Computed values

- substitutional As at the Mo site 3.1 Å below the Si-terminated (112) surface of tetragonal MoSi2, As displaced from the lattice site after relaxation: RPBE on rescaled rev-vdW-DF2 geometries (remark: the same calculation in rev-vdW-DF2 missed its lab check on pure metals) As-on-Mo defect formation energy E_f (chemical potentials: gas-phase AsH3 − 3/2 H2 for As, elemental solid for Mo) 3.66 eV, segregation energy ΔE_seg referenced to a like site 5.0 Å beneath the surface (negative values favour this site) -0.76 eV
- bare TiSi2 (001) substrate (C54 phase), C atom (bonded to 3 H and C, and to Ti of the surface) of intact adsorbed C2H6, surface concentration Γ = 0.64 nm⁻²: r2SCAN ΔSCF on r2SCAN+rVV10 geometries (remark: its lab check passed, but had no case like this; the thin slab distorts; the surface is metastable, as it has a lower form) C 1s BE (vs. E_F, one-point calibration to experiment) 285.39 eV
- vapor-phase conversion of RhCl(CO)2 to Rh(N(CH3)2)(CO)2 by protonolysis with HN(CH3)2 (byproduct HCl): collision-limit rate theory on PW6B95-D3(BJ)//ωB97X-D3(BJ) (remark: the same calculation in ωB97M-V missed its lab check on rates; no saddle was found, and the real rate may be far lower; the pair may be trapped as a complex) log10 rate constant (upper bound, cm3 molecule-1 s-1, 100 °C, high-P limit) -20.4, log10 rate constant (upper bound, cm3 molecule-1 s-1, 200 °C, high-P limit) -18.4, log10 rate constant (upper bound, cm3 molecule-1 s-1, 300 °C, high-P limit) -17.1, log10 rate constant (upper bound, cm3 molecule-1 s-1, 400 °C, high-P limit) -16.1
- cubic Y2O3 (Ia-3), C on O's site: G0W0 from r2SCAN + r2SCAN relaxation energies (remark: the host's gap may be too narrow; not converged with the cell's size; not checked against measurements) double acceptor level (-/2-) above E_v 4.50 eV
- porous organosilicate glass (SiCOH) with a CH3:Si ratio of 2:3 (Si27C18O45H54 model), reaction Si-CH3 + NH3 → Si-NH2 + CH4 of one molecule with one Si-CH3 bond, at the saddle point for one representative bond, initial d(Si–C) = 1.84 Å, attacked Si bound to 3 O + 1 C, leaving C to 3 H + 1 Si, initial angles to the bond at C = 111°, 111°, 112°: r2SCAN+rVV10 (remark: the glass is a bond-switching model) Bader charge on the attacked Si atom 3.18 e, atoms-in-molecules (AIM) net charge of the leaving carbon -0.44 e, q_Bader(N of the molecule) -1.49 e, Bader charge on the transferred H atom 0.47 e
- amorphous InGaZnO4, In atom (bonded to 5 O; 2.92 Å from the defect) at interstitial H (charge +1; as a hydroxyl; nearest metals Zn at 2.4 Å, Ga at 2.5 Å, In at 2.8 Å, In at 2.9 Å and Zn at 2.9 Å): r2SCAN meta-GGA (remark: such values missed their lab check, which had only other elements; a learned potential made the glass; includes a lasting rearrangement of the glass) ¹¹⁵In quadrupole coupling C_Q (eQV_zz/h) 301 MHz, asymmetry parameter η of the electric field gradient tensor 0.54
- AlRu (Pm-3m, No. 221), uniaxial strain ⊥ (111), zero transverse strain: DFT (PBEsol) (remark: past the first instability in r2SCAN) σ_true (tension, ε = 18%) 32.0 GPa, σ_true (tension, ε = 21%) 32.6 GPa, σ_true (tension, ε = 24%) 32.7 GPa, σ_true (tension, ε = 27%) 32.9 GPa, σ_true (tension, ε = 30%) 33.0 GPa, σ_true (tension, ε = 33%) 33.0 GPa
- Al0.83Sc0.17N (wurtzite), Ga content 16.7% of cation sites, fully relaxed, single Al32Sc8Ga8N48 SQS: r2SCAN meta-GGA ε_⊥^S (static, E ⊥ c) 8.96, static dielectric constant along c at fixed strain 11.05
- Mo-substituted Ru(0001) with 25% Mo in the first atomic layer: RPBE (remark: the added element's arrangement is assumed) vacuum work function 4.8 eV
- gaseous Ge(SH)3⁺, singlet, cation of: tris(sulfanyl)germanium: ωB97X-D3(BJ) Ge(center)–S(ligand) distance 2.124 Å, S–Ge–S angle 120 deg
- non-crystalline Si3N4 functionalized with NH2 at 4.3 groups/nm² and NH at 4.3 groups/nm², Ru atom (in C9H10O2Ru; bonded to 8 C) of reacted RuCpEt(CO)2 (inserted into a surface Si-N bond), surface concentration Γ = 0.86 nm⁻²: r2SCAN ΔSCF on r2SCAN+rVV10 geometries (remark: its lab check passed, but had no case like this; one small patch, and a learned potential made the glass; the surface is metastable, as it has a lower form; its calibration, in a metal, may not carry over; other products may be lower; less sure for a transition metal in a compound) Ru 3d5/2 XPS binding energy referred to the vacuum level of the surface before adsorption and calibrated to a single measured peak 284.54 eV
- gaseous Ag(dmae), name: (2-dimethylaminoethoxo)silver: PBE0-D3(BJ)//ωB97X-D3(BJ) (remark: not checked against measurements) IP_vert 7.28 eV, adiabatic ionisation energy 7.08 eV, VEA 0.63 eV, adiabatic electron affinity (rearranged anion) 0.97 eV, anion VDE (rearranged anion structure) 1.45 eV
- HfCp(NMe2)3 adsorbed on dried amorphous SiO2, with strained, exposed Si and 1.4 free OH per nm², coverage 0.69 per nm², intact: HSE06-D3//r2SCAN+rVV10 (remark: the same calculation in r2SCAN+rVV10 missed its lab check; partly dissociated, with a bond stretched by over 18%; one small patch, and a learned potential made the glass; the surface is metastable, as it has a lower form) energy of adsorption, negative when adsorption is favorable -3.59 eV
- amorphous In-Ga-Zn oxide (In:Ga:Zn = 4:2:3), O atom (bonded to 2 In and 1 Ga; 2.48 Å from the defect) at interstitial H (charge -1; as H on metal; nearest metals In at 1.8 Å, In at 2.1 Å, Zn at 2.5 Å, Ga at 2.5 Å and Zn at 3.2 Å): LAK on r2SCAN geometries (remark: such values missed their lab check; a learned potential made the glass; usually not the lowest form at this charge) ¹⁷O quadrupolar coupling constant C_Q 4.41 MHz
- aqueous conversion of [In(C3H6NO2)(H2O)4]²⁺ (octahedral, singlet, ligand bound by 1 amine N and 1 carboxyl O) to [In(C3H7NO2)(OH)(H2O)4]²⁺ (octahedral, singlet, ligand bound by 1 carboxyl O, protonated at amine N), balanced by liquid water; ligand, in any protonation state: L-alaninate: r2SCAN-D4/SMD//B3LYP-D4 with no outer waters (remark: not checked against measurements) standard free energy change ΔG° at 25 °C -4.3 kJ/mol
- amorphous In-Ga-Zn oxide (In:Ga:Zn = 2:2:1), Ga atom (bonded to 5 O at 1.88 to 1.98 Å), defect-free, quenched sample 3: LAK on r2SCAN geometries (remark: such values missed their lab check; a learned potential made the glass) ⁷¹Ga quadrupole coupling constant (C_Q) -8.1 MHz
- Cu2O(100) with 5.6 bridging OH/nm² (model of native copper oxide), reaction O-H* + HfI4 → O-HfI3* + HI, 1.43 nm² surface unit cell: rev-vdW-DF2//r2SCAN+rVV10 (remark: r2SCAN+rVV10 missed its lab check on barriers) transition-state level, with the zero of energy at the separated reactants -0.50 eV
- bare Cu(111), surface Cu atom (bonded to 9 Cu, and to Cl of the adsorbate; level with the adsorbate-free surface's top heavy atom; one of 8 alike) beside reacted PCl3 (split into P (on Cu) and 3 × Cl (on Cu)), coverage 1.14 per nm²: RPBE ΔSCF on r2SCAN+rVV10 geometries (remark: its lab check passed, but had no case like this; other products may be lower) Cu 2p3/2 BE (vs. E_F, one-point calibration to experiment) 932.59 eV, E_B(Cu 2p3/2) − E_B(substrate Cu 2p3/2) -0.22 eV
- non-crystalline HfO2 with 6.7 surface OH groups per square nanometer, reaction [C6H13S]* + HfCl4 → Cl* + [C6H13S]HfCl3 at a full inhibitor layer of hexanethiol (bound by HexSH + OH* → C6H13S* + H2O; 4.2 per nm²), 1.19 nm² surface unit cell: optB88-vdW//r2SCAN+rVV10 (remark: not checked against measurements; in the adsorbed product the ligand only bridges to the surface; one patch of a glass that a learned potential made; other bonds change too) energy of the adsorbed products relative to the separated reactants -0.59 eV
- the aqueous cleavage of the Al-O bond of AlF2(H2O)-OAl(OH)2(H2O) (a cluster model of Al2O3) by H2O2 (keeping its O-O bond), 3 further explicit waters, etchant at 1 mol/L, a path on which the metal first binds the new group: ωB97M-V/SMD//B3LYP-D4 (remark: this method missed its lab check; the metal has fewer neighbors than in many solids, so may react far more easily than its film; the metal may hold too few waters; ωB97M-V's barriers on metals are below measured ones; forms with a further bridge, which can be much lower, were left out) ΔG‡ component at 25 °C from the electronic energy in vacuum 68.4 kJ/mol, continuum solvation contribution to the Gibbs energy of activation at 25 °C -10.3 kJ/mol, contribution of the zero-point energy change to the free energy of activation at 25 °C -5.6 kJ/mol, finite-temperature enthalpy correction to the Gibbs free energy barrier (without ZPVE) at 25 °C -0.8 kJ/mol, entropy correction (-TΔS) to the Gibbs activation energy at 25 °C 1.6 kJ/mol
- gas-phase SF4Br fragmenting into SF3Br and atomic fluorine: r2SCAN-D4//ωB97X-D3(BJ) (remark: not checked against measurements; a species has a lower, rearranged form; the neutral has a lower form) 0 K bond dissociation energy 1.81 eV
- gaseous germanium tetrafluoride (GeF4), F atom (bonded to Ge; one of 4 alike), single molecule in vacuum: RPBE ΔSCF on r2SCAN+rVV10 geometries F 1s core ionization energy (vacuum-level reference, calibrated using one measured peak) 693.65 eV, F 1s core-electron binding energy shift (ΔCEBE) relative to F bound to H in an isolated HF molecule -0.66 eV
- GaAs, Fe interstitial (Fe(i)), +1 charge state with 3 unpaired e⁻, excluding scattering by free carriers: PBEsol (partly with r2SCAN force constants) + T-matrix and Boltzmann transport (remark: the same calculation in r2SCAN missed its lab check on dopants that give free carriers; the defect's scattering is probably a little low; leaves out scattering by the defect's spin or reorientation; rough, as an atom is too loosely held to be harmonic; sensitive to a small gap between the defect's levels) 300 K lattice thermal conductivity at a defect density of 1E17 cm-3 35.8 W/m·K, lattice component of the thermal conductivity at 300 K with 1 × 10¹⁸ defects per cm³ 34.8 W/m·K, κ_lat(300 K) at a defect concentration of 1×10¹⁹ cm⁻³ 29.9 W/m·K, lattice thermal conductivity at 300 K for a defect concentration of 1 × 10²⁰ cm⁻³ 17.5 W/m·K, lattice thermal conductivity at 300 K for a defect concentration of 1 × 10²¹ cm⁻³ 6.13 W/m·K
- the gas-phase dissociative ionization e⁻ + Ir(MeCp)(C4H6) → Ir(MeCp)⁺ + 1,3-C4H6 + 2 e⁻, ligand: butadiene: PBE0-D3(BJ)//ωB97X-D3(BJ) (remark: not checked against measurements) thermochemical threshold at 0 K 11.06 eV